First-principles data

crystal; space group; case; theory; remark; result
hexagonal La2O3; P-3m1; Hf on La's site, net spin 1 μB at charge 0 and 0 μB at charge -1, in a metastable form at charge 0; DD-r2SCAN; "one charge is never the lowest (negative U); such values missed their lab check"; "relaxation energy (charge 0, from the geometry of charge -1) 0.85 eV; Huang Rhys factor (charge 0, from the geometry of charge -1) 25; effective phonon energy (charge 0, along the 0/-1 configuration coordinate) 26 meV; relaxation energy (charge -1, from the geometry of charge 0) 0.70 eV; Huang Rhys factor (charge -1, from the geometry of charge 0) 20; effective phonon energy (charge -1, along the 0/-1 configuration coordinate) 25 meV"
amorphous In-Ga-Zn oxide (In:Ga:Zn = 2:1:1); -; O atom (bonded to 2 In, 1 Ga and 1 Zn at 1.91 to 2.41 Å), defect-free, quenched sample 8; r2SCAN with semicore states; "such values missed their lab check; a learned potential made the glass"; quadrupole coupling C_Q of ¹⁷O -1.92 MHz
monoclinic gallia; -; hafnium–vacancy complex (Hf_Ga–V_O), on the 6-fold O-coordinated Ga site (mean Ga–O 2.00 Å) and the 4-fold Ga-coordinated O site (mean O–Ga 2.01 Å), magnetic moment 1 μB in the +2 charge state and 0 μB in the +1 state, metastable configuration for charges +2 and +1; DFT-HSE06; "one charge is never the lowest (negative U); the pair isn't bound at some charges; the host also self-traps holes; such barriers missed their lab check, and real ones can be far lower"; "classical capture barrier from the configuration-coordinate curves (hole capture at charge +1) 0.28 eV; Marcus capture barrier (hole capture at charge +1) 0.23 eV"
H-passivated Si(100)-2×1 surface made up of H–Si–Si–H dimers; -; "band of the C-C stretch of CH bonded to two C (mixed with the bend of CH bonded to two C; the 2nd highest in wavenumber of 3 such; one mode per cell) at the reacting site after the step Si-H* + CoCp2 → Si-C5H5* + CoH(C5H5), slab model with a cell area of 1.2 nm²"; r2SCAN+rVV10; the product may have lower forms; "mean length of the stretching bonds 1.369 Å; Cartesian force constant between the bond's two atoms (along the bond) 38.8 eV/Å²; share of the named motion in the band 77 %"